compound; space group; theory; computed electronic band gap [eV]
Ag2In2Te3Se; C2; r2SCANh; 1.03
Zn17W18MoN36; P-3m1; DFT-HSE06; 0.00
NaCHN4·H2O; Pmma; DFT-HSE06; 6.08
Pd8Ge2Te; C2/m; DFT-HSE06; 0.00
Mg8HgZn3Te12; P1; r2SCAN+rVV10; 2.28
brownmillerite Sr2In2O5; Ima2; HSEsol; 2.32
LiInGe2O6; C2/c; DFT-HSE06; 4.43
Mg2IrGa; Fm-3m; DFT-r2SCAN; 0.00
In2Ti2O7; C2/m; an optimally tuned hybrid with spin-orbit coupling; 5.46
Sr3Lu4O9; R32; DFT-HSE06; 4.71
Hg8Zn7BeS16; P1; r2SCANh; 1.44
CaHfN2; P43212; DFT-HSE06; 2.81
ScAlCO; P63mc; GW (G0W0@r2SCAN); 2.57
SrPdZr7O16; P1; r2SCAN0; 4.13
LiCdInSe3; Cm; DFT-HSE06; 2.04
KTlS; P21/m; G0W0 with spin-orbit coupling; 2.62